Simulation summary

compound	system	theory	remark	impurity-induced excess boundary resistance (resistance × area) [fΩ m²]	specific resistance (resistance × area) [fΩ m²]	mean electron reflectance [%]	G/A (Landauer) [×10¹⁵ S/m²]
F at the Σ3 symmetric tilt GB (coherent twin, plane (112), axis [1-10]) in bcc W	dopant on W site, 8.13 dopant atoms/nm²	PBEsol + Landauer transport	the same calculation in r2SCAN missed its lab check on pure metals' clean boundaries; the solute changed the boundary's structure; may not be converged	1.13	2.10	65.9	0.3143
W at the Σ9 (221)[1-10] symmetric tilt grain boundary in fcc Ir	substituting for Ir, 1.13 solute atoms per nm²	r2SCAN + Landauer transport	this method missed its lab check on pure metals' clean boundaries; may not be converged	0.052	0.686	57.3	0.8350
Al substituting for Cu at the Σ5 (310)[001] symmetric tilt grain boundary in θ-CuAl2	solute coverage of 2.2 nm⁻²	LAK + Landauer transport	the same calculation in r2SCAN missed its lab check on pure metals' clean boundaries; may include another fault beside the boundary; the solute hardly binds there; the solute's site lies off the boundary plane; may not be converged	0.088	0.612	35.7	0.5841
Zn substituting for Al at the Σ3 (111)[1-10] symmetric tilt grain boundary in CsCl-type RuAl	solute coverage of 6.49 nm⁻²	PBEsol + Landauer transport	the same calculation in r2SCAN missed its lab check on pure metals' clean boundaries; may not be converged	-0.21	1.29	64.2	0.4969
F at the Σ3(111)[1-10] coherent twin boundary in fcc Al	dopant on Al site, 1.21 dopant atoms/nm²	LAK + Landauer transport	the same calculation in r2SCAN missed its lab check on pure metals' clean boundaries; the solute hardly binds there; the solute's site lies off the boundary plane; may not be converged	0.072	0.207	22.1	1.069
P at the Co site of the Σ9 (221) symmetric tilt grain boundary about [1-10] in fluorite CoSi2	solute coverage of 2.36 nm⁻²	r2SCAN + Landauer transport	this method missed its lab check on pure metals' clean boundaries; the solute hardly binds there; the solute's site lies off the boundary plane; may not be converged	0.050	2.03	62.3	0.3063
fluorine at the Σ17 (530) symmetric grain boundary with tilt axis [001] in body-centred cubic molybdenum	interstitial segregant, 1.15 atoms/nm² of boundary	LAK + Landauer transport	the same calculation in r2SCAN missed its lab check on pure metals' clean boundaries; may not be converged	0.066	1.00	53.7	0.5353
fcc Cu Σ27 (115)[1-10] STGB with Mo	dopant on Cu site, 3.01 dopant atoms/nm²	PBEsol + Landauer transport	the same calculation in r2SCAN missed its lab check on pure metals' clean boundaries; may depend on the cell's size; may not be converged	0.4	0.522	37.1	0.7119
Mo substituting for Al at the Σ3 (111)[1-10] symmetric tilt grain boundary in CsCl-type NiAl	solute coverage of 3.52 nm⁻²	PBEsol + Landauer transport	the same calculation in r2SCAN missed its lab check on pure metals' clean boundaries; may not be converged	0.402	1.08	54.0	0.4990
Mo at the (11-21)[1-100] symmetric tilt grain boundary in hcp Ru	dopant on Ru site, 4.77 dopant atoms/nm²	LAK + Landauer transport	the same calculation in r2SCAN missed its lab check on pure metals' clean boundaries; may not be converged	0.093	0.491	43.6	0.8877
silver-containing Σ = 5 (001) twist boundary in face-centred cubic Rh	dopant on Rh site, 2.77 dopant atoms/nm²	r2SCAN + Landauer transport	this method missed its lab check on pure metals' clean boundaries; may not be converged	0.092	0.491	53.9	1.098
Ru-on-Mo substitutional defect at a C11b MoSi2 (112)/[1-10] symmetric tilt boundary	solute coverage of 2.44 nm⁻²	LAK + Landauer transport	the same calculation in r2SCAN missed its lab check on pure metals' clean boundaries; may not be converged; sensitive to the cell, as the crystal has few channels	22.4	38.8	81.8	0.02112
Mo on the Ti sublattice at the (131) twin in C54 TiSi2	solute coverage 1.37 nm⁻², axes a < b < c	LAK + Landauer transport	the same calculation in r2SCAN missed its lab check on pure metals' clean boundaries; the solute hardly binds there; the solute's site lies off the boundary plane; may not be converged	0.32	2.23	58.4	0.2615
Sn on the Si site at the (011) twin boundary in MnP-type NiSi	solute coverage of 1.51 nm⁻²	PBEsol + Landauer transport	the same calculation in r2SCAN missed its lab check on pure metals' clean boundaries; may not be converged	0.080	1.86	51.5	0.2765
Mo on the Al site at the Σ3 (112)[1-10] symmetric tilt GB in L1_2 Al3Sc	solute coverage of 1.22 nm⁻²	PBEsol + Landauer transport	the same calculation in r2SCAN missed its lab check on pure metals' clean boundaries; may not be converged	0.060	1.80	50.3	0.2802